Simulation summary

We ran r2SCAN meta-GGA on an O atom (bonded to 4 In and 1 Zn; 3.38 Å from the defect) at interstitial H (charge +1; as a hydroxyl; nearest metals Zn at 2.4 Å, Zn at 2.5 Å, In at 2.6 Å, Zn at 2.6 Å and Zn at 3.0 Å) in amorphous In-Zn oxide (In:Zn = 2:1) (remark: such values missed their lab check; a learned potential made the glass; the sign means little, as η is near 1) and found that its ¹⁷O C_Q is -1.05 MHz and its ηQ is 0.91.
We ran HSE06 on r²SCAN geometries on an O atom (bonded to 3 Ga; to 1 In and 3 Ga without the defect; 2.89 Å from the defect) at an O vacancy (charge 0; the missing O was bonded to 3 Ga; nearest metals Ga at 1.5 Å, Ga at 1.6 Å, Ga at 2.1 Å, Ga at 3.3 Å and Ga at 3.4 Å) in a-InGaO (In:Ga = 1:5) (remark: such values missed their lab check; a learned potential made the glass) and found that its ¹⁷O C_Q is 3.08 MHz.
When an O atom (bonded to 3 Ga; 3.05 Å from the defect) at an O vacancy with one H 2.0 Å away (charge -1; as H on metal; the missing O was bonded to 2 Ga and 2 Zn; the metals nearest to the vacant site are Ga at 1.5 Å, Zn at 1.6 Å, Ga at 2.0 Å, Zn at 2.7 Å and Zn at 2.8 Å) in a-GaZnO (Ga:Zn = 2:1) is calculated with LAK on r²SCAN geometries (remark: such values missed their lab check; a learned potential made the glass; metals trap two of the electrons), the ¹⁷O C_Q is 5.47 MHz.
When an O atom (bonded to 2 In and 1 Ga; 2.53 Å from the defect) at interstitial H (charge -1; as H on metal; nearest metals Ga at 1.7 Å, In at 2.0 Å, Ga at 2.6 Å, In at 3.6 Å and Ga at 3.7 Å) in a-InGaO (In:Ga = 3:1) is calculated with HSE06 on r²SCAN geometries (remark: such values missed their lab check; a learned potential made the glass; usually not the lowest form at this charge), the ¹⁷O C_Q is 6.07 MHz.
When an O atom (neighbours Ga at 1.88 Å (which has 5 O), Zn at 2.04 Å (4 O), In at 2.18 Å (4 O), In at 2.25 Å (6 O); 2.43 Å from the defect) at an O vacancy (charge +2; the missing O was bonded to 2 In and 1 Zn; nearest metals In at 1.7 Å, In at 2.4 Å, Zn at 2.8 Å, Ga at 3.1 Å and Zn at 3.5 Å) in amorphous In-Ga-Zn oxide (In:Ga:Zn = 2:1:2) is calculated with LAK on r²SCAN geometries (remark: such values missed their lab check; a learned potential made the glass), the ¹⁷O C_Q is 2.60 MHz and the ηQ is 0.40.
We ran r2SCAN meta-GGA on an O atom (bonded to 2 Ga and 1 Zn; 2.88 Å from the defect) at an O vacancy (charge +2; the missing O was bonded to 2 Ga and 2 Zn; nearest metals Zn at 2.1 Å, Ga at 2.5 Å, Ga at 2.6 Å, Ga at 2.6 Å and Zn at 2.7 Å) in a-GaZnO (Ga:Zn = 1:2) (remark: such values missed their lab check; a learned potential made the glass) and found that its ¹⁷O C_Q is 4.56 MHz and its ηQ is 0.22.
When an O atom (bonded to 3 Ga; 3.70 Å from the defect) at an O vacancy holding one H (charge -1; as H on metal; the missing O was bonded to 3 Ga; nearest metals Ga at 1.7 Å, Ga at 1.9 Å, Ga at 2.1 Å, Ga at 3.1 Å and Ga at 3.3 Å) in amorphous-phase Ga2O3 is calculated with HSE06 on r²SCAN geometries (remark: such values missed their lab check; a learned potential made the glass; metals trap two of the electrons; includes a lasting rearrangement of the glass), the ¹⁷O C_Q is 6.75 MHz.
When an O atom (bonded to 1 Ga and 2 Zn; 3.98 Å from the defect) at an O vacancy (charge 0; the missing O was bonded to 2 Ga and 1 Zn; nearest metals Ga at 1.5 Å, Ga at 1.7 Å, Ga at 3.5 Å, Ga at 3.6 Å and Zn at 3.6 Å) in amorphous Ga-Zn oxide (Ga:Zn = 1:1) is calculated with r2SCAN meta-GGA (remark: such values missed their lab check; a learned potential made the glass; includes a lasting rearrangement of the glass), the ¹⁷O C_Q is 5.28 MHz and the ηQ is 0.57.
We ran LAK on r²SCAN geometries on an O atom (bonded to 1 In and 2 Ga at 1.84 to 2.16 Å) in amorphous In-Ga-Zn-O (In:Ga:Zn = 2:3:1) (defect-free, quenched sample 6) (remark: such values missed their lab check; a learned potential made the glass) and found that its ¹⁷O C_Q is 4.71 MHz.
When an O atom (bonded to 1 In, 1 Ga and 1 Zn; 2.43 Å from the defect) at an O vacancy holding one H (charge -1; as H on metal; the missing O was bonded to 2 In, 1 Ga and 1 Zn; nearest metals Zn at 1.8 Å, Ga at 2.0 Å, In at 2.2 Å, In at 2.6 Å and In at 3.3 Å) in amorphous In-Ga-Zn-O (In:Ga:Zn = 3:2:1) is calculated with LAK on r²SCAN geometries (remark: such values missed their lab check; a learned potential made the glass; it may ionize in a larger cell; metals trap two of the electrons, and in HSE06 such forms are almost never as stable as charge +1; includes a lasting rearrangement of the glass), the ¹⁷O C_Q is 3.43 MHz.
When an O atom (bonded to 2 In and 1 Ga at 1.83 to 2.20 Å) in amorphous In-Ga oxide (In:Ga = 1:2) (defect-free, quenched sample 3) is calculated with r²SCAN with semicore states (remark: such values missed their lab check; a learned potential made the glass), the ¹⁷O C_Q is 5.22 MHz.
We ran LAK on r²SCAN geometries on an O atom (bonded to 1 In and 2 Ga; 3.86 Å from the defect) at interstitial H (charge +1; as a hydroxyl; nearest metals Ga at 2.4 Å, Ga at 2.4 Å, Ga at 2.7 Å, In at 3.1 Å and Ga at 3.1 Å) in amorphous In-Ga-Zn-O (In:Ga:Zn = 1:4:1) (remark: such values missed their lab check; a learned potential made the glass) and found that its ¹⁷O C_Q is 4.65 MHz.